DFT results

ωB97X-D3(BJ) run on gas-phase ligand exchange between WOF4 and BH3 to form WH(O)F3 and BH2F finished: transition-state entropy at 298 K and 1 bar (relative to the separated reactants, singlet path, step 2 of 2) = -115.0 J/(mol K), zero-point contribution to the transition-state enthalpy (relative to the separated reactants, singlet path, step 2 of 2) = 8.0 kJ/mol
ωB97M-V//ωB97X-D3(BJ) run on gaseous AgCl(C2H4), name: chloro(ethylene)silver (remark: not checked against measurements) finished: vertical ionization energy = 9.50 eV, adiabatic ionization energy = 9.41 eV, vertical electron affinity = 0.11 eV, adiabatic electron affinity = 0.65 eV, anion vertical detachment energy = 1.51 eV
r2SCAN meta-GGA run on amorphous phase of In-Ga-Zn-O with 2:1:2 cation stoichiometry, O atom (bonded to 2 In, 1 Ga and 1 Zn; 3.16 Å from the defect) at an O vacancy holding one H (charge +1; as H on metal; the missing O was bonded to 3 In and 1 Ga; nearest metals Ga at 1.9 Å, In at 2.2 Å, In at 2.4 Å, In at 2.5 Å and Ga at 3.4 Å) (remark: such values missed their lab check; a learned potential made the glass) finished: quadrupole coupling C_Q of ¹⁷O = 2.78 MHz, field-gradient asymmetry η = 0.47
DFT (PBEsol) run on Zr2Cd [I4/mmm], r2SCAN structure finished: product ρλ of resistivity and mean free path (constant mean free path, along a) = 11.7 ×10⁻¹⁶ Ω m², product ρλ of resistivity and mean free path (constant mean free path, along c) = 16.8 ×10⁻¹⁶ Ω m², product ρλ of resistivity and mean free path (constant mean free path, from the conductivity's mean over directions) = 13.1 ×10⁻¹⁶ Ω m²
r2SCAN meta-GGA run on amorphous InGaO_x (In/Ga = 1/1), O atom (bonded to 1 In and 2 Ga; to 2 In and 2 Ga without the defect; 3.96 Å from the defect) at an O vacancy (charge +2; the missing O was bonded to 1 In and 2 Ga; nearest metals In at 2.1 Å, Ga at 2.2 Å, Ga at 2.3 Å, Ga at 2.7 Å and Ga at 3.2 Å) (remark: not checked against measurements; a learned potential made the glass; includes a lasting rearrangement of the glass; without the cell's charged background, about 0.2 eV higher per unit of positive charge; with the core hole its sign may differ) finished: initial-state O 1s binding-energy shift (relative to its element's mean in the defect-free film) = 0.24 eV, initial-state O 1s binding-energy shift (relative to the same atom without the defect) = -0.24 eV
ωB97M-V//ωB97X-D3(BJ) run on gaseous CoCl2(NH3), name: amminedichlorocobalt finished: Co 3d share of the extra electron's orbital in the fragmented anion = 95 %, Cl 3p share of the extra electron's orbital in the fragmented anion = 4 %, root-mean-square radius of the extra electron's orbital in the fragmented anion = 0.9 Å
scalar-relativistic r²SCAN run on potassium–hafnium neutral-atom pair in isolation, lowest state identified, atoms colliding head-on, vs. initial relative kinetic energy (remark: not checked against measurements; lacks spin-orbit coupling, which matters here) finished: distance of closest approach (at 1 eV) = 2.313 Å, distance of closest approach (at 3 eV) = 2.022 Å, distance of closest approach (at 10 eV) = 1.692 Å, distance of closest approach (at 30 eV) = 1.398 Å, distance of closest approach (at 100 eV) = 1.085 Å
r²SCAN-D4//ωB97X-D3(BJ) run on gas-phase dissociative electron attachment e⁻ + AlH(OEt) → AlH⁻ + OEt (remark: not checked against measurements; a structure keeps a stray imaginary mode) finished: thermochemical threshold energy at 0 K = 3.11 eV
DFT (PBEsol) run on ZnInGaO4 (IGZO) [No. 160], boron substituting for gallium, ordered approximant, zero net defect charge (remark: its small supercell probably lowers the symmetry) finished: distance from B to O (the 5th nearest O) = 3.25 Å, stretching force constant between B and O (the 5th nearest O) = -0.6 eV/Å²
RPBE run on B2 ruthenium monoaluminide [No. 221], nickel substituting for aluminum (remark: not checked against measurements) finished: isotropic principal value of the elastic dipole (positive if it expands the crystal) = -2.6 eV
HSE06 on r²SCAN geometries run on c-Ge (Fd-3m) containing 1.4×10²¹ Te atoms per cm³ on lattice sites (3.12 at.%), neutral dopants in a periodic supercell, undoped r2SCAN lattice parameters, without SOC, CBM taken at L (remark: not checked against measurements; the band edge that is followed isn't the host's outermost in this method) finished: computed band gap of the undoped host = 0.733 eV
PBE0-D3(BJ)//ωB97X-D3(BJ) run on THF-loss channel leading to Ni(CO)3⁻ in gas-phase DEA to Ni(CO)3·THF, thf: tetrahydrofuran (remark: not checked against measurements) finished: thermochemical threshold energy at 0 K = -0.83 eV
r²SCAN ΔSCF on r²SCAN+rVV10 geometries run on bare (0001)-oriented β-Si3N4 surface, surface N atom (bonded to 2 Si, and to C of the adsorbate; 0.3 Å below the adsorbate-free surface's top heavy atom; one of 2 alike) beside reacted acetylacetone (enol) (split into C5H7O2 (on N and Si) and H (on N)), surface coverage 0.67 nm⁻² (remark: its lab check passed, but had no case like this; the surface is metastable, as it has a lower form; other products may be lower) finished: core-level N 1s binding energy (from the vacuum level of the adsorbate-free surface, calibrated to one measured line) = 402.90 eV, core-level N 1s binding-energy shift (relative to the substrate's own line) = 0.26 eV, initial-state part of the N 1s shift (relative to the substrate's own line) = 0.02 eV, final-state (screening) part of the N 1s shift (relative to the substrate's own line) = 0.24 eV
HSE06-D3(BJ)//r²SCAN+rVV10 run on otherwise H-covered Ge(001)-2×1, reaction Ge2H6(g) → GeH3* + GeH3* (dissociative adsorption; GeH3 goes to the Ge atom and GeH3 to the Si atom) at the two atoms of one dimer (bare Ge and bare Si), 2.56 nm² cell (remark: r2SCAN+rVV10 missed its lab check on barriers; other bonds change too; the product isn't quite the equation's) finished: reverse barrier = 1.27 eV
HSE06 on r²SCAN geometries run on amorphous In-Zn oxide (In:Zn = 1:5), O atom (bonded to 1 In and 3 Zn; to 4 Zn without the defect; 3.01 Å from the defect) at interstitial H (charge -1; as H on metal; nearest metals Zn at 1.6 Å, Zn at 1.7 Å, Zn at 2.4 Å, Zn at 2.6 Å and Zn at 3.1 Å) (remark: such values missed their lab check; a learned potential made the glass; usually not the lowest form at this charge) finished: quadrupole coupling C_Q of ¹⁷O = -1.30 MHz
RPBE//rev-vdW-DF2 run on surface reaction NH3(ads) + Br(ads) → NH2(ads) + HBr(ads) on Si-terminated C49 TiSi2(021) (a < c < b setting) (remark: not checked against measurements) finished: reaction energy (each species adsorbed separately) = 0.55 eV
rev-vdW-DF2//r²SCAN+rVV10 run on trimethylsiloxy-functionalized α-cristobalite SiO2(101) (2.4 OSiMe3 and 2.4 OH per nm²) with adsorbed WCl6, molecularly adsorbed at 0.61 per nm² (remark: not checked against measurements; one of several forms of this termination) finished: adsorption energy (negative if bound) = -0.45 eV
LAK run on orthorhombic molybdenum monoboride (remark: not checked against measurements) finished: product ρλ of resistivity and mean free path (constant mean free path, along a) = 9.36 ×10⁻¹⁶ Ω m², product ρλ of resistivity and mean free path (constant mean free path, along b) = 8.00 ×10⁻¹⁶ Ω m², product ρλ of resistivity and mean free path (constant mean free path, along c) = 5.63 ×10⁻¹⁶ Ω m², product ρλ of resistivity and mean free path (constant mean free path, averaged over directions) = 7.33 ×10⁻¹⁶ Ω m²
transition-state theory on optB88-vdW//r²SCAN+rVV10 (no better than guessing on published processes) run on bare Ru(0001) surface relative to amorphous Al2O3 with 7.2 OH nm⁻², initial uptake of trimethylaluminium after the inhibitor (dimethylamino)trimethylsilane (100 Pa; a layer with a one-molecule gap in each cell wherever it stays), 10 Pa precursor partial pressure (remark: r2SCAN+rVV10 missed its lab check on sticking probabilities; first steps on ideal surfaces, not a film's selectivity; one patch of a glass that a learned potential made; the slab has a lower form; this approach missed its lab check on selectivity; uptake on Ru(0001) may be too high) finished: log10 of the uptake rate on Ru(0001) over that on Al2O3 (150 °C) = 0.0
a collision-limit estimate on ωB97M-V//PBE0-D3(BJ) run on the gas-phase reaction Zr(iBu)Cl3 → ZrCl3 + iBu (remark: not checked against measurements) finished: log10 of an upper bound on the high-pressure rate constant in s⁻¹ (200 °C) = -11.5, log10 of an upper bound on the high-pressure rate constant in s⁻¹ (300 °C) = -6.0, log10 of an upper bound on the high-pressure rate constant in s⁻¹ (400 °C) = -2.2
PBE0-D3(BJ)//ωB97X-D3(BJ) run on gas-phase dissociative electron attachment e⁻ + Sb(vinyl)2 → Sb(vinyl) + C2H3⁻ (remark: not checked against measurements) finished: thermochemical threshold energy at 0 K = 2.18 eV
DFT-LDA run on (Zn, Zr)-codoped w-GaN with Zn on 16.7% and Zr on 16.7% of cation sites, zero external stress, random alloy modelled by one Ga32Zn8Zr8N48 SQS (remark: not checked against measurements) finished: electromechanical coupling kt² = 9.2 %
r²SCAN+rVV10 run on vacuum-separated Hf0.5Zr0.5O2 (110) slab containing 6 cation planes and constructed from the tetragonal structure (space group P42/nmc), Miller indices referred to a 3.6 × 3.6 × 5.2 Å cell, alternating Hf and Zr planes, 1 H2O adsorbed per 26 Å² cell on each surface (remark: not checked against measurements; it may have no barrier to the lower form; only metastable) finished: effective coordination number in cation layer 1 (counted from the surface, mean of both faces) = 6.2, effective coordination number in cation layer 2 (counted from the surface, mean of both faces) = 6.85, effective coordination number in cation layer 3 (counted from the surface, mean of both faces) = 6.55
r²SCAN-D4/SMD//B3LYP-D4 run on the aqueous cleavage of the Si-N bond of Si(NH2)3-NHBH2 (a cluster model of SiBN) by OH⁻, 3 further explicit waters, etchant at 1 mol/L, associative path (remark: this method missed its lab check) finished: Gibbs energy of the reactant complex relative to the separated reactants (25 °C) = 23.3 kJ/mol, Gibbs energy of the first transition state relative to the separated reactants (Si-O forms and H transfer, 25 °C) = 60.8 kJ/mol, Gibbs energy of the intermediate relative to the separated reactants (adduct, 25 °C) = 24.5 kJ/mol, Gibbs energy of the second transition state relative to the separated reactants (Si-N breaks and H transfer, 25 °C) = 62.4 kJ/mol, Gibbs energy of the product complex relative to the separated reactants (25 °C) = -43.3 kJ/mol
HSE06 hybrid DFT run on baddeleyite-type hafnium dioxide, fluorine substituting for oxygen, energetically preferred configuration in each charge state (remark: not checked against measurements) finished: lowest principal value of the elastic dipole (positive if it expands the crystal) (charge +1, Fermi level at the valence band top) = -3.0 eV, middle principal value of the elastic dipole (positive if it expands the crystal) (charge +1, Fermi level at the valence band top) = 1.9 eV, highest principal value of the elastic dipole (positive if it expands the crystal) (charge +1, Fermi level at the valence band top) = 3.1 eV
r²SCAN+rVV10 run on free-standing ZrO2 slab (parent phase: monoclinic P21/c, orientation: (-111), cation layers: 5), 44 Å² surface cell, 1 H2O added to each of the top and bottom faces (remark: not checked against measurements; sensitive to the arrangement of H; the k-mesh can miss a band edge) finished: ionisation energy (mean of both faces) = 6.50 eV, electron affinity (mean of both faces) = 2.28 eV, computed band gap (counting any surface states) = 4.22 eV
r²SCAN-D4//ωB97X-D3(BJ) run on gas-phase reaction of Ir(CH2CHCH2)(CO)3 with SiH2Cl2 giving the oxidative-addition product Ir(CH2CHCH2)(SiH2Cl)Cl(CO)3 (remark: the same calculation in ωB97M-V missed its lab check on transition metals' reaction enthalpies) finished: reaction enthalpy at 298 K = 27.6 kJ/mol
HSE06 (partly with r²SCAN force constants) + T-matrix and Boltzmann transport run on GaSb (gallium(III) antimonide), tin substituting for gallium, [defect] = 1×10²⁰ cm⁻³, q = +1, ignoring scattering from mobile carriers (remark: the same calculation in r2SCAN missed its lab check on dopants that give free carriers) finished: mean phonon-defect scattering rate from the mass change alone (0.5 THz) = 0.0086 ns⁻¹, mean phonon-defect scattering rate from the mass change alone (1 THz) = 0.23 ns⁻¹, mean phonon-defect scattering rate from the mass change alone (1.5 THz) = 5.3 ns⁻¹, mean phonon-defect scattering rate from the mass change alone (2 THz) = 9.3 ns⁻¹, mean phonon-defect scattering rate from the mass change alone (3 THz) = 1.3 ns⁻¹
RPBE//rev-vdW-DF2 run on Ti(cyclo[CCHCHCHCH])(N(CH3)2)3 adsorbed on Al-terminated γ-TiAl(110) (remark: the same calculation in rev-vdW-DF2 missed its lab check) finished: formation energy (against Ti(s), CH4(g), NH3(g) and H2(g)) = 12.78 eV
BEEF-vdW on rescaled rev-vdW-DF2 geometries run on Cl substituting for one W atom at a depth of 3.1 Å in W(100) (remark: the same calculation in rev-vdW-DF2 missed its lab check on pure metals) finished: substitution energy (Cl taken from gaseous HCl minus ½ H2, W returned to solid W) = 5.14 eV, segregation energy (from the like site 4.6 Å deep, negative if this site is favored) = -0.49 eV
a collision-limit estimate on CCSD(T)//PBE0-D3(BJ) run on gas-phase reaction SbH2(OSiMe3) → SbH2 + OSiMe3 (remark: not checked against measurements) finished: log10 of an upper bound on the high-pressure rate constant in s⁻¹ (200 °C) = -19.1, log10 of an upper bound on the high-pressure rate constant in s⁻¹ (300 °C) = -12.5, log10 of an upper bound on the high-pressure rate constant in s⁻¹ (400 °C) = -7.9
LAK on r²SCAN geometries run on amorphous phase of In-Ga-Zn-O with 3:1:2 cation stoichiometry, In atom (with a share of the trapped electrons; neighbours O at 2.11, 2.18 and 2.29 Å; nearest metal Zn at 2.67 Å; 4.36 Å from the defect) at interstitial H (charge -1; as a hydroxyl; nearest metals Ga at 2.3 Å, In at 2.7 Å, In at 2.7 Å, Zn at 3.1 Å and In at 3.2 Å) (remark: such values missed their lab check, which had only other elements; a learned potential made the glass; metals trap two of the electrons, and in HSE06 such forms are almost never as stable as charge +1; includes a lasting rearrangement of the glass) finished: quadrupole coupling C_Q of ¹¹⁵In = -380 MHz, field-gradient asymmetry η = 0.71